First-principles data

At the DFT (r2SCAN) level, NdCoIn5 (P4/mmm) shows a shear modulus μ of 41.3 GPa, a tensile modulus of 103 GPa, a Poisson coefficient of 0.25, a volumetric mass density of 8.13 g/cm³, a B of 69.0 GPa and a universal anisotropy of 0.09.

At the DFT (r2SCAN) level, RhZnGa (Pmmm) shows a width of the hyperbolic frequency range of 0.00 eV and an absorptive part ε_2 of the interband dielectric function averaged from 800 to 2500 nm of 6.9.

According to r²SCAN+rVV10, Na4HgP2 (R-3m) has a number of electrons in occupied 5d states per Hg atom of 9.9, a normalized first moment of the occupied Hg 5d projected density of states about the VBM of -7.30 eV, a number of electrons in occupied 3p states per P atom of 4.6 and a normalized first moment of the occupied P 3p projected density of states about the VBM of -1.33 eV.

According to DFT (r2SCAN), HfSn (P213) has a plasma frequency ω_p of 3.30 eV, an rms band velocity at the Fermi level of 3.24 ×10⁵ m/s and a bulk resistivity × electron mean free path of 15.7 ×10⁻¹⁶ Ω m².